Computed values

optB88-vdW//r²SCAN+rVV10 gives HfCl4 adsorbed on a full inhibitor layer of butyl(dimethylamino)dimethylsilane (bound by SiMe2(nBu)(NMe2) → SiC8H20N* + ½ H2; 2.0 per nm²), less one molecule per cell, on bare W(110) (1.48 nm² cell) (remark: not checked against measurements; it binds more strongly between the inhibitors) a molecular adsorption energy (negative if bound) of -0.71 eV.

RPBE//rev-vdW-DF2 gives CCHCHCHC_ads → CHCHCHC_ads + C<sub>ads</sub> on TiSi<sub>2</sub>(131) (C54 structure, Si/Ti termination, a < b < c) (remark: not checked against measurements; the surface itself rearranges) a reaction energy (each species adsorbed separately) of 0.42 eV.

rev-vdW-DF2//r²SCAN+rVV10 gives the reaction N2H4 → NHNH2* + H* (dissociative adsorption) on Ir(111) surface, no adsorbates or surface termination groups (1.02 nm² supercell) (remark: not checked against measurements) an adsorption energy before reaction (negative if bound) of -1.59 eV, a reaction energy (from the separated reactants to the product) of -1.45 eV and a reaction energy (from the separated reactants to the product, at the best site found) of -1.82 eV.

DFT-LDA gives ZrO<sub>2</sub>, tetragonal, S.G. P42/nmc, 6.25% of cation sites occupied by Ti (in-plane lattice fixed to the polar phase's (111) plane at -3% biaxial strain, most stable orientation of this phase, one Zr<sub>30</sub>Ti<sub>2</sub>O<sub>64</sub> special quasirandom structure) (remark: the same calculation in r2SCAN+rVV10 missed its lab check; the tetragonal cell is distorted, and is tetragonal only on average) an energy relative to the polar Pca21 film of -44.9 meV per formula unit.

DFT (PBEsol) gives Ru at the Σ5 symmetric tilt GB in bcc Mo with boundary plane (210) and tilt axis [001] (boundary loaded with 1.13 solute atoms per nm²) (remark: the same calculation in r2SCAN missed its lab check) a segregation energy from its most stable site in bulk Mo (negative if bound) (most stable site) of -0.92 eV.

transition-state theory on optB88-vdW//r²SCAN+rVV10 (no better than guessing on published processes) gives the initial uptake of SiH3Cl with no inhibitor on chlorine-terminated silicon (100) (2×1, one chlorine per dimer atom) compared to amorphous SiO<sub>2</sub> with 4.1 OH groups per square nanometer (p<sub>precursor</sub> = 10 Pa) (remark: r2SCAN+rVV10 missed its lab check on sticking probabilities; first steps on ideal surfaces, not a film's selectivity; one patch of a glass that a learned potential made; the limits are for a further step that takes 1 s or no time; the slab has a lower form; this approach missed its lab check on selectivity) a lower limit of log10 of the uptake rate on Cl-terminated Si over that on SiO2 (400 °C) of -20.7, a lower limit of log10 of the uptake rate on Cl-terminated Si over that on SiO2 (500 °C) of -19.8, a lower limit of log10 of the uptake rate on Cl-terminated Si over that on SiO2 (600 °C) of -19.0, a upper limit of log10 of the uptake rate on Cl-terminated Si over that on SiO2 (400 °C) of -5.3, a upper limit of log10 of the uptake rate on Cl-terminated Si over that on SiO2 (500 °C) of -4.6 and a upper limit of log10 of the uptake rate on Cl-terminated Si over that on SiO2 (600 °C) of -4.0.

r2SCAN meta-GGA predicts that an In atom (bonded to 5 O; to 6 O without the defect; 2.48 Å from the defect) at an O vacancy holding two H (charge +2; as one H on metal and a hydroxyl; the missing O was bonded to 2 In and 1 Ga; nearest metals In at 2.1 Å, In at 2.4 Å, Ga at 2.4 Å, Ga at 3.2 Å and Zn at 3.5 Å) in non-crystalline In–Ga–Zn oxide with [In]:[Ga]:[Zn] = 3:1:2 (remark: such values missed their lab check, which had only other elements; a learned potential made the glass; the sign means little, as η is near 1) has a quadrupole coupling C_Q of ¹¹⁵In of -257 MHz and a field-gradient asymmetry η of 0.91.

G₀W₀@r²SCAN + r²SCAN relaxation energies gives a bromine-for-nitrogen substitution in alpha-Si<sub>3</sub>N<sub>4</sub> (at the 6c position, 3 × Si at ⟨d⟩ = 1.73 Å) (remark: the host's gap may be too narrow; not converged with the cell's size; not checked against measurements) a transition level above valence band (+2/0) of 3.26 eV, a transition level above valence band (0/-1) of 4.01 eV and a transition level above valence band (-1/-2) of 4.14 eV.

RPBE//rev-vdW-DF2 gives adsorbed Ru(CH<sub>3</sub>NC(CH<sub>3</sub>)NCH<sub>2</sub>) on Ru(10-11) (remark: the same calculation in rev-vdW-DF2 missed its lab check) a formation energy (against Ru(s), CH4(g), NH3(g) and H2(g)) of 5.58 eV.

HSE06-D3//r²SCAN+rVV10 predicts that AlCl3 on clean Si(111)-(2×2) with adatoms and rest atoms (associative (non-dissociative) adsorption at 0.65 nm⁻²) (remark: the same calculation in r2SCAN+rVV10 missed its lab check; counts from the monomer, though the vapour can be largely dimers) has an adsorption energy (negative if bound) of -2.15 eV.

r²SCAN+rVV10 predicts that the reaction O-[C5H13O2Si]* + MoCl5 → O-MoCl4* + [C5H13O2Si]Cl at a full inhibitor layer of trimethoxy(propyl)silane (bound by Si(nPr)(OMe)3 + H* → SiC5H13O2* + CH4O; 2.8 per nm²) on a-SiO<sub>2</sub> (4.1 OH/nm²) (surface cell area 1.45 nm²) (remark: not checked against measurements; one patch of a glass that a learned potential made; the separated products may be too high; the slab has a lower form) has a reaction energy (from the separated reactants to the separated products) of -0.26 eV.

HSE06 on r²SCAN geometries gives a Zn atom (bonded to 4 O; 3.88 Å from the defect) at an O vacancy holding two H (charge +2; as one H on metal and a hydroxyl; the missing O was bonded to 2 In, 1 Ga and 1 Zn; nearest metals Ga at 1.7 Å, Zn at 2.2 Å, In at 2.3 Å, In at 2.3 Å and In at 3.7 Å) in a-InGaZnO<sub>4</sub> model prepared by cooling at 270 K/ps (remark: such values missed their lab check; a learned potential made the glass) a quadrupole coupling C_Q of ⁶⁷Zn of 27.1 MHz.

HISS gives vacant N site near the junction of Si<sub>3</sub>N<sub>4</sub> with the (001) surface of Si (4.3 Å from interface 2 in a-Si<sub>3</sub>N<sub>4</sub>, coordinated by 3 Si) (remark: one site in one model; the same calculation in HSE06 missed its lab check) an effective correlation energy U (charge 0) of 0.97 eV.

PBE0-D3(BJ)//ωB97X-D3(BJ) gives the reaction GeHF<sub>3</sub>(g) + e⁻ → GeHF<sub>2</sub>⁺(g) + F⁻(g) + e⁻ (remark: not checked against measurements) a thermochemical threshold energy at 0 K of 11.09 eV.

r2SCAN meta-GGA gives TaAs (space group I4<sub>1</sub>md, tetragonal) (remark: not checked against measurements) a bulk ballistic conductance per area at 300 K (along [11-1]) of 0.0246 ×10¹⁵ S/m².

a collision-limit estimate on PBE0-D3(BJ) with Lindemann falloff gives the gas-phase reaction CO → C + O (remark: not checked against measurements) a log10 of an upper bound on the rate constant in s⁻¹ (300 °C, in 100 Pa of N2) of -89.1.

LAK on r²SCAN geometries gives an O atom (bonded to 2 In and 1 Ga at 1.85 to 2.09 Å) in non-crystalline In–Ga–Zn oxide with [In]:[Ga]:[Zn] = 2:1:1 (melt-quench model no. 7, without defects) (remark: such values missed their lab check; a learned potential made the glass) a quadrupole coupling C_Q of ¹⁷O of 4.31 MHz.

r2SCAN meta-GGA predicts that an O atom (neighbours Ga at 1.92 Å (which has 5 O), In at 2.12 Å (5 O), In at 2.22 Å (5 O), In at 2.43 Å (6 O)) in non-crystalline In–Ga–Zn oxide with [In]:[Ga]:[Zn] = 10:1:1 (melt-quench model no. 2, without defects) (remark: not checked against measurements; a learned potential made the glass) has an initial-state O 1s binding-energy shift (relative to its element's mean in the defect-free film) of 0.16 eV.

r²SCAN+rVV10 gives a freestanding (100)-oriented ZrO<sub>2</sub> thin film 6 cation layers thick, cut from the ferroelectric orthorhombic Pca2_1 phase (polarization axis c, 1×2 in-plane supercell, no surface passivation, 1 Zr replaced by Sr plus 1 O vacancy per 51 Å², substitution in the cation layer nearest the surface) (remark: not checked against measurements) a solution energy (taking up rock-salt SrO and giving off monoclinic ZrO2) of -0.617 eV per Sr and a change on doping in the vacuum-level step (face near the dopants minus far face) of -1.21 eV.

r²SCAN ΔSCF on HSE06 geometries predicts that an O atom (bonded to 2 In at 2.03 to 2.21 Å and 1 Hf at 2.04 Å; 1.0 Å into the amorphous In2O3 from the interface) in a stack of amorphous HfO<sub>2</sub> on an amorphous In<sub>2</sub>O<sub>3</sub> substrate (remark: atoms' shifts narrowly missed their lab check; one small model of the interface) has a core-level O 1s binding-energy shift (relative to the mean line inside the amorphous In2O3) of -0.18 eV.

PBE0-D3(BJ)/SMD//B3LYP-D4 with no outer waters predicts that the ligand-exchange equilibrium [TaO(OH)<sub>3</sub>(H<sub>2</sub>O)<sub>2</sub>] + C<sub>3</sub>H<sub>7</sub>NO<sub>2</sub> ⇌ [TaO(C<sub>3</sub>H<sub>7</sub>NO<sub>2</sub>)(OH)<sub>3</sub>(H<sub>2</sub>O)] + H<sub>2</sub>O in water (ligand, in any protonation state: L-alaninate) (remark: not checked against measurements, and ωB97M-V/SMD's mean absolute error on binding constants is 8.1 log units) has a log10 of the equilibrium constant at 25 °C of 4.1.

r²SCAN+rVV10 with PBEsol's Born charges and ε∞ gives a coherent, periodic (001) multilayer of perovskite-phase SrTiO<sub>3</sub> and SrZrO<sub>3</sub> (1 and 1 cation planes in turn, stress-free, space group Pc, pseudocubic axes a ≤ b, single domain at 0 K and fixed strain) (remark: this method missed its lab check; the cell is polar, so this may be a frozen ferroelectric's response; omits the quantum motion that keeps real SrTiO3 non-polar) a permittivity between fields of ±1 MV/cm (normal to the layers) of 50.2, a polarization induced by 1 MV/cm (normal to the layers, in the stiffer sense) of 4.32 μC/cm², an energy density stored at 1 MV/cm (normal to the layers, in the stiffer sense) of 2.15 J/cm³, a polarization induced by 1 MV/cm (normal to the layers, in the softer sense) of 4.39 μC/cm² and an energy density stored at 1 MV/cm (normal to the layers, in the softer sense) of 2.17 J/cm³.

PBEsol on rescaled r²SCAN geometries gives an unsupported 2.37-nm-thick nanosheet with (111) faces, made of Ag (space group Fm-3m, cubic) (10-atomic-layer film with current flowing along [10-1] at 300 K) (remark: not checked against measurements) a ballistic conductance per width (Fermi level shifted by -0.2 eV) of 27.1 G₀/nm, a ballistic conductance per width (Fermi level shifted by -0.1 eV) of 27.4 G₀/nm, a ballistic conductance per width (Fermi level shifted by +0.1 eV) of 28.0 G₀/nm and a ballistic conductance per width (Fermi level shifted by +0.2 eV) of 28.4 G₀/nm.

ωB97M-V/SMD//B3LYP-D4 gives the aqueous cleavage of the Si-H bond of SiH2(GeH3)-H (a cluster model of SiGe) by OH⁻ (3 further explicit waters, etchant at 1 mol/L, an alternative to the lowest path found, associative path) (remark: this method missed its lab check) a Gibbs energy barrier at 25 °C (largest rise from the reactants or any minimum reached first) of 81.8 kJ/mol.